Crystal & Symmetry & System & Functional & Remark & Result & experiment \\
\hline
CuSiAsS & R3m & (11$\bar{2}$0) face, 3.8 Å thin film & HISS & - & calculated E$_g$^dir 2.294 eV & - \\
ZrReSe4 & C2/m & sheet, 1 layer & r²SCAN & doubtful: it includes the strain energy of another functional's geometry & formation energy from the elements -0.8 eV atom⁻¹ & - \\
MgMoN2 & P63/mmc & - & WC & - & calculated maximum bandgap in the neighbourhood of the Fermi energy 0.732 eV; calculated gap between the highest occupied and lowest unoccupied levels 0.732 eV & - \\
Sn3Ge8Si3 & Cm & In substituting for Ge (site 5 of 8), 1 in 16 & r²SCAN & - & substitutional energy 0.3 eV & - \\
ZnMg$_2$N$_2$ & I4/mmm & (1 1 0) face, 8.8 Å thin film & r²SCAN & - & electron affinity χ 3.2 eV & - \\
Sc$_5$As$_4$S & I4/m & (1 1 0) face, 12.0 Å thin film & r²SCAN+SOC & - & near-Fermi-level density of states (DOS, window half-width ≈ 0.2 eV) 0.217 states/eV per atom & - \\
CeSbTe & P4/nmm & (0 0 1) face, 9.0 Å thin film & PBEsol & - & calculated VBM–CBM gap 0.0 eV & - \\
Pt$_9$Hf$_2$Sb & P4/mmm & point defect Zr$_{\mathrm{Hf}}$, 1/4 substitution & vdW-DF3-opt1 & - & near-Fermi-level density of states (DOS, window half-width ≈ 0.4 eV) 0.410 states/eV per atom & - \\
CuPt$_2$Co & I4/mmm & - & r²SCAN & - & a-axis lattice constant 3.857 Å; c-axis length 7.240 Å; density 15.81 g cm⁻³; average nearest-neighbour interatomic distance 2.645 Å; minimum interatomic distance 2.645 Å & - \\
Zn$_2$AgY$_3$Mg$_3$ & P$\bar{6}$2m & (10$\bar{1}$0) face, 6.5 Å thin film & HSE06 & - & calculated VBM–CBM gap 0.0 eV & - \\
Pd$_8$Mg & I4/mmm & (1 0 0) face, 12.4 Å thin film & HSE06 & doubtful: it includes the strain energy of another functional's geometry & surface energy 1.6 J/m2 & - \\
NbWMo & C2/m & - & HSE06 & doubtful: it includes the strain energy of another functional's geometry & formation energy from the elements -0.1 eV atom⁻¹ & - \\
NaHCN2 & Pbcm & neutral O interstitial, 40-atom cell, from the pure elements & PBEsol & - & ΔE$_f$ -0.4 eV & - \\
InZnAg$_5$ & P4/mmm & neutral point defect In$_{\mathrm{i}}$, vs. pure elements, 28 atoms/cell & r²SCAN+SOC & doubtful: it includes the strain energy of another functional's geometry & ΔE$_f$ -0.7 eV & - \\
InKTe$_2$ & I4/mcm & (1 0 0) face, 8.6 Å thin film & PET-OMAD-S (machine-learned potential) & - & surface energy 0.2 J/m2 & - \\
VSe$_2$H & R3m & - & LDA & - & conduction-band effective mass 0.80 m_0 & - \\
AlScN$_2$ & C2/m & point defect Si$_{\mathrm{Al}}$ (site 3 of 3), 1/8 substitution & HSE06 & doubtful: it includes the strain energy of another functional's geometry & substitutional energy 2.3 eV & - \\
Ga$_2$FeRu$_4$Mg & P4/mmm & neutral point defect Mg$_{\mathrm{Ga}}$ (14-fold site), 32 atoms per supercell & r²SCAN & not the ground state & near-Fermi-level density of states (DOS, window half-width ≈ 0.4 eV) 0.809 states/eV per atom; spin polarization near the Fermi level 17.22 %; total magnetic moment per cell 8.502 μB; max. atomic spin moment m$_s$ 2.692 μB & - \\
Mo5Cr3N8 & Pmm2 & neutral Mo vacancy (site 4 of 4), 32-atom cell, from the pure elements & PBEsol & doubtful: the cells may be in different spin or electronic states, so their differences needn't come from the stated change & ΔE$_f$ 0.6 eV & - \\
Y3Mn3S8 & R-3m & neutral Y vacancy, 28-atom cell & N12 & not the ground state & near-Fermi-level density of states (DOS, window half-width ≈ 0.4 eV) 0.407 states/eV per atom; spin polarization near the Fermi level 61.11 %; total magnetic moment per cell 25 μB; max. atomic spin moment m$_s$ 3.900 μB & - \\
TeSe & P2$_1$2$_1$2$_1$ & (0 1 0) face, 6.6 Å thin film & HSE06 & - & calculated E$_g$^dir 1.009 eV & bulk Se0.5Te0.5 (alloy, P3121): optical gap = 0.75 eV (approximate, nominal composition, optical absorption) \\
Zn$_4$Cu$_3$La$_2$Mg & P$\bar{4}$m2 & neutral point defect V$_{\mathrm{Cu}}$ (8-fold site), vs. pure elements, 30 atoms/cell & r²SCAN+SOC & doubtful: it includes the strain energy of another functional's geometry & ΔE$_f$ 0.8 eV & - \\
CaFe4Al8 & I4/mmm & neutral Fe vacancy, 26-atom cell & PBEsol+DMFT & - & largest long-lived d-shell local moment in the paramagnetic state 1.298 μB; largest instantaneous d-shell moment m$_{inst}$ 2.035 μB & - \\
VW$_2$Ta$_2$C$_5$ & I4/mmm & (1 1 0) face, 8.7 Å thin film & r²SCAN & - & average nearest-neighbour interatomic distance 2.083 Å; slab thickness d between the centres of the outermost atoms 6.749 Å; minimum interatomic distance 2.008 Å & - \\
BaPdGe2 & R-3m & - & HISS & - & near-Fermi-level density of states (DOS, window half-width ≈ 0.4 eV) 0.265 states/eV per atom & - \\
HgCu$_2$SiSTe$_3$ & Cm & point defect Bi$_{\mathrm{Hg}}$, 1/4 substitution & HSE06 & doubtful: it includes the strain energy of another functional's geometry & substitutional energy 1.2 eV & - \\
RuLiO$_3$ & R$\bar{3}$c & - & HSE06 & doubtful: a missing or small moment may come from starting with too little spin, or none & near-Fermi-level density of states (DOS, window half-width ≈ 0.4 eV) 0.399 states/eV per atom & - \\
L12 Pt$_3$Cr & Pm$\bar{3}$m & point defect Ga$_{\mathrm{Cr}}$, 1/8 substitution & PBEsol+DMFT & - & largest long-lived d-shell local moment in the paramagnetic state 3.564 μB; largest instantaneous d-shell moment m$_{inst}$ 3.797 μB & - \\
MoCo2 & P63/mmc & - & EAM (force field) & - & V/N 13 A^3/atom & - \\
BiSrO$_3$ & R3 & neutral point defect V$_{\mathrm{Sr}}$ (site 1 of 2), 30 atoms per supercell & PBEsol & - & calculated maximum bandgap in the neighbourhood of the Fermi energy 1.411 eV; calculated gap between the highest occupied and lowest unoccupied levels 0.000 eV & - \\
TiPd2 & I4/mmm & Sb substituting for Pd, 1 in 18 & PBEsol & - & near-Fermi-level density of states (DOS, window half-width ≈ 0.4 eV) 0.560 states/eV per atom & - \\
TaCoBaO$_5$ & C2/c & (1 1 0) face, 10.6 Å thin film & HSE06 & - & electron affinity χ 2.7 eV & - \\